Computed values

## gas-phase dissociation HiPr-fmd → CH3CHNHCHNCH(CH3)2 + CH3, parent molecule: N,N'-diisopropylformamidine
CCSD(T)//ωB97X-D3(BJ) results
remark: not checked against measurements
bond dissociation energy at 0 K: 3.50 eV

## W(PF<sub>3</sub>)<sub>3</sub> + PF<sub>3</sub> dissociation channel of the isolated W(PF<sub>3</sub>)<sub>4</sub> molecule
ωB97M-V//ωB97X-D3(BJ) results
remark: not checked against measurements
bond dissociation energy at 0 K: 1.76 eV

## gas-phase dissociation TaCl4(OMe) → TaCl3(OMe) + Cl
CCSD(T)//ωB97X-D3(BJ) results
remark: not checked against measurements
bond dissociation energy at 0 K: 3.92 eV

## gas-phase dissociation Hf(CF3)(NMe2)3 → Hf(NMe2)3 + CF3
PBE0-D3(BJ)//ωB97X-D3(BJ) results
remark: not checked against measurements
bond dissociation energy at 0 K: 3.56 eV

## gas-phase dissociation Hf(SiCl3)(NMe2)3 → Hf(NMe2)3 + SiCl3
ωB97M-V//ωB97X-D3(BJ) results
remark: not checked against measurements
bond dissociation energy at 0 K: 3.66 eV

## gas-phase dissociation InMe2(NMe3) → InMe(NMe3) + CH3
CCSD(T)//ωB97X-D3(BJ) results
remark: not checked against measurements
bond dissociation energy at 0 K: 1.28 eV

## gas-phase dissociation VHEt3 → VHEt2 + C2H5
r2SCAN-D4//ωB97X-D3(BJ) results
remark: not checked against measurements
bond dissociation energy at 0 K: 1.80 eV

## gas-phase dissociation MgPh2 → MgPh + Ph
ωB97M-V//ωB97X-D3(BJ) results
remark: not checked against measurements
bond dissociation energy at 0 K: 3.15 eV

## unimolecular decomposition of NbFCl<sub>4</sub>(g) to NbCl<sub>4</sub>(g) and F(g)
CCSD(T)//ωB97X-D3(BJ) results
remark: not checked against measurements; some of this molecule's thresholds have a large triples correction
bond dissociation energy at 0 K: 4.55 eV

## gas-phase dissociation ScCl2(OSiMe3) → ScCl2 + OSiMe3
ωB97M-V//ωB97X-D3(BJ) results
remark: not checked against measurements; unsure, as CCSD(T) disagrees
bond dissociation energy at 0 K: 5.75 eV

## the gas-phase dissociation PMe2(OiPr) → PMe2 + OiPr
ωB97M-V//ωB97X-D3(BJ) results
remark: not checked against measurements
bond dissociation energy at 0 K: 3.70 eV

## gas-phase dissociation Ti(MeCp)H3 → TiH3 + MeCp
PBE0-D3(BJ)//ωB97X-D3(BJ) results
remark: not checked against measurements
bond dissociation energy at 0 K: 3.86 eV

## the gas-phase dissociation Ti(NCO)(NMe2)3 → Ti(NMe2)3 + NCO
r2SCAN-D4//ωB97X-D3(BJ) results
remark: not checked against measurements
bond dissociation energy at 0 K: 5.02 eV

## gas-phase dissociation Co(MeCp)(chd) → Co(chd) + MeCp, chd: 1,3-cyclohexadiene
PBE0-D3(BJ)//ωB97X-D3(BJ) results
remark: not checked against measurements; the double hybrid and the other functionals disagree; a ground state's spin is unsure
bond dissociation energy at 0 K: 3.96 eV

## Cr(C<sub>6</sub>H<sub>6</sub>)(CO)<sub>2</sub> + CO dissociation channel of the isolated Cr(C<sub>6</sub>H<sub>6</sub>)(CO)<sub>3</sub> molecule
ωB97M-V//ωB97X-D3(BJ) results
remark: not checked against measurements; the double hybrid and the other functionals disagree; a ground state's spin is unsure
bond dissociation energy at 0 K: 1.75 eV

## Nb(NH<sub>2</sub>)<sub>4</sub> + NH<sub>2</sub> dissociation channel of the isolated Nb(NH<sub>2</sub>)<sub>5</sub> molecule
CCSD(T)//ωB97X-D3(BJ) results
remark: not checked against measurements
bond dissociation energy at 0 K: 2.86 eV

## gas-phase Mn(OH)(acac) → Mn(OH) + acac, acac: acetylacetonato
PBE0-D3(BJ)//ωB97X-D3(BJ) results
remark: not checked against measurements
bond dissociation energy at 0 K: 4.34 eV

## the gas-phase dissociation Ti(NMe2)2 → Ti(NMe2) + NMe2
CCSD(T)//ωB97X-D3(BJ) results
remark: not checked against measurements; a ground state's spin is unsure
bond dissociation energy at 0 K: 3.80 eV

## gas-phase dissociation S(NEtMe)2 → S(NEtMe) + NEtMe
PBE0-D3(BJ)//ωB97X-D3(BJ) results
remark: not checked against measurements
bond dissociation energy at 0 K: 1.91 eV

## ScCl<sub>3</sub>(py) → ScCl<sub>3</sub> + py in the gas phase, py: pyridine
B2GP-PLYP-D3(BJ)//ωB97X-D3(BJ) results
remark: not checked against measurements
bond dissociation energy at 0 K: 1.85 eV